First-principles data

Calculations on LaBi (space group P4/mmm) (on the lattice of LaSb) with r2SCAN meta-GGA yield an average nearest-neighbour interatomic distance of 3.435 Å and an average Bi-site bond length (10 nearest neighbors) of 3.442 Å. Calculations on Sr$_2$CuCrO$_3$S (space group #59) (spins 90° spiral) with DFT (PBEsol) yield an average nearest-neighbour interatomic distance of 2.170 Å.